According to DFT (r2SCAN), Ca3AsBr3 (space group Pm-3m) has a bulk modulus of 38 GPa.
According to DFT (r2SCAN), Fe$_2$Ta (space group Fd$\bar{3}$m) has a net magnetic moment of 1.39 μB per atom.
At the r2SCAN+U level, MnFeVO6 (space group P21) shows a volume of 9.8 Å³ per atom.
According to DFT (r2SCAN), PdMnH$_2$ (space group P4/mmm) has a net magnetic moment of 0.00 μB per atom.
According to r2SCAN+rVV10, Ni$_7$NbTe$_3$ (space group Cmcm) (remark: the magnetic order is undecided) has a net magnetic moment of 0.08 μB per atom.
At the DFT (r2SCAN) level, TmAu2Ge2 (space group I4/mmm) shows a volume of 19.4 Å³ per atom.
Experimentally, SnLi (P2/m) has a band gap of 0 eV (metallic, no gap). At the DFT (r2SCAN) level, SnLi (space group P2/m) shows a computed band gap of 0.00 eV.
At the DFT (r2SCAN) level, CuAgF$_5$ (space group P$\bar{1}$) shows a volume of 14.3 Å³ per atom.
At the DFT (r2SCAN) level, BaSiH$_2$ (space group Pnma) shows a volume of 18.3 Å³ per atom.
At the DFT (r2SCAN) level, Co2Ni (space group Immm) shows a largest atomic moment of 1.96 μB, a magnetisation of 1.59 T, a size of the spin polarisation at Fermi level of 75 % and a lead of parallel spins over the best other order of 133.6 meV per magnetic atom.
According to DFT (r2SCAN), Hg$_2$PbF$_4$ (space group P4/nmm) has a volume of 17.5 Å³ per atom.
At the DFT (r2SCAN) level, filled skutterudite Fe$_4$CeAs$_{12}$ shows a largest atomic moment of 0.68 μB, a magnetisation of 0.00 T and a size of the spin polarisation at Fermi level of 100 %.
According to DFT (r2SCAN), LaRh5Si3 (space group Cmcm) has a volume of 16.4 Å³ per atom.
According to DFT (PBE), CsCl-type GdAg (space group Pm-3m) has a net magnetic moment of 0.00 μB per atom.
According to r2SCAN+D4, Se$_3$Br$_2$ (space group C2/m) has a formation energy of 0.03 eV per atom.
At the r2SCAN+U level, CoMgSr$_3$O$_6$ (space group Cmcm) shows a largest atomic moment of 2.18 μB, a magnetisation of 0.00 T and a lead of parallel spins over the best other order of -6 meV per magnetic atom.
At the DFT (r2SCAN) level, CoHf2N2 (space group I4/mmm) shows a net magnetic moment of 0.16 μB per atom.
At the DFT (r2SCAN) level, CoYB$_4$ (space group Cmmm) shows a density of 5.57 g/cm³, an energy above competing phases of -11 meV/atom and a states at Fermi level of 0.17 per eV per atom.
At the DFT (PBE) level, Ta$_2$Y (space group Fd$\bar{3}$m) shows a net magnetic moment of 0.00 μB per atom.
According to DFT (r2SCAN), Mn$_5$S$_6$ (space group C2/m) has a largest atomic moment of 4.13 μB, a magnetisation of 0.00 T, a size of the spin polarisation at Fermi level of 0.0 % and a lead of parallel spins over the best other order of -22.1 meV per magnetic atom.
According to r2SCAN+rVV10, ordered Mg$_{0.25}$Zn$_{0.75}$Te (space group Pmn2$_1$) has a density of 5.16 g/cm³, an energy above competing phases of 17 meV/atom and a cohesive energy of 2.75 eV/atom.
At the rev-vdW-DF2 level, (SO2)(SCl3)(SO3Cl) (space group P1) shows a formation energy of -0.78 eV per atom.
According to DFT (r2SCAN), Li2MoO3 (space group C2/m) has a formation energy of -2.17 eV per atom.
At the DFT (r2SCAN) level, Fe$_3$Mn$_4$NiO$_8$ (space group R$\bar{3}$m) shows a density of 5.87 g/cm³ and a cohesive energy of 4.91 eV/atom.
According to DFT (r2SCAN), perovskite ZrBaS$_3$ has a formation energy of -2.14 eV per atom.
According to r2SCAN+rVV10, AgScSe2 (space group Pnma) has a volume of 21.4 Å³ per atom.
According to r2SCAN+rVV10, Lu$_3$SeSF$_5$ (space group R3m) has a computed band gap of 2.81 eV.
Experiment gives BeCO3 (phase not stated) a formation enthalpy of -234.6 kcal/mol, or -2.035 eV/atom (298 K). According to PBE0, BeCO$_3$ (space group Ama2) has a formation energy of -2.01 eV per atom.
At the DFT (PBE) level, CoFe$_3$Zr$_2$ (space group R$\bar{3}$m) shows a formation energy of -0.29 eV per atom.
At the hybrid DFT (HSE06) level, BaZrF6 (space group Cmme) shows a computed band gap of 8.83 eV.
According to DFT (r2SCAN), BaCdTl (space group Pnma) has a formation energy of -0.46 eV per atom.
According to DFT (PBEsol), Nb$_2$Sc$_3$Li$_3$C$_4$ (space group P$\bar{3}$m1) has a density of 3.51 g/cm³ and a states at Fermi level of 0.40 per eV per atom.